{"compound": "Sn4CO", "space_group": "P2/m", "method": "DFT-PBEsol", "density [g cm⁻³]": 7.255, "mean nearest-neighbour distance [Å]": 2.381, "cell parameter a [Å]": 5.648, "b [Å]": 3.337, "unit-cell parameter c [Å]": 6.119, "β (conventional cell) [degrees]": 93.75}
{"compound": "Ti2W", "space_group": "C2/m, No. 12", "method": "EAM (force field)", "cell volume per atom [Å^3/atom]": 17.0}
{"compound": "Mn5Fe", "space_group": "Cmmm, No. 65", "method": "DFT-PBEsol", "remark": "doubtful; without LO-TO splitting", "highest phonon wavenumber at q = 0 (without LO–TO splitting) [cm-1]": 301}
{"compound": "La2GaAl2Ge", "space_group": "P-6m2, No. 187", "method": "DFT-PBEsol", "ΔEf [eV/atom]": -0.67}
{"compound": "Sr2Ru2NiIrAs4", "space_group": "C222, No. 21", "system": "ε_biax = -1.2% in the (010) plane", "method": "DFT-r2SCAN", "largest Ru–ligand distance in the first coordination shell [Å]": 2.408, "strain component in the direction normal to (010) [%]": 1.534}
{"compound": "Ni3CuSn2", "space_group": "P6/mmm, No. 191", "method": "DFT-PBEsol", "elastic stiffness c33 [GPa]": 276.9, "elastic stiffness c44 [GPa]": 52.81, "direction-averaged Drude plasma frequency [eV]": 4.559, "ab-plane unscreened plasma frequency [eV]": 3.175, "c-axis Drude plasma frequency [eV]": 6.494, "orientation-averaged ρλ product [10⁻¹⁶ Ω m²]": 15.23}
{"compound": "MgZn7O8", "space_group": "P3m1, No. 156", "system": "ε_biax = +1.5% in the (0001) plane", "method": "DFT-PBEsol", "remark": "doubtful", "low-frequency dielectric constant": 9.8}
{"compound": "CaHfN2", "space_group": "R-3m", "method": "DFT-PBEsol", "calculated energy gap [eV]": 0.41}